{"formula": "ordered Mg0.5Zn0.5O", "sg": "R-3m", "case": "sheared by +3.6% between the [0001] and [11-20] axes", "xc": "HSE06+BSE", "n(589 nm) with excitonic effects": 2.023}
{"formula": "SrNiZnGa", "sg": "R3m", "xc": "BEEF-vdW", "remark": "without LO-TO splitting", "highest Γ-point phonon frequency [1/cm]": 212}